Simulation summary

We ran r²SCAN on a Si dangling bond (backed by three C) with added S near the interface of nitrided SiO2 on the polar faces of 4H-SiC (4H-SiC (0001) Si-face/SiO2 after nitridation, interface 1, 0.7 Å into the 4H-SiC) (remark: one site in one model; a lower structure may be missing; the passivant also bonds to other atoms; its depth differs with its charge; the same calculation in HSE06 missed its lab check) and found that its transition level above valence band of 4H-SiC (+1/0) is 0.09 eV.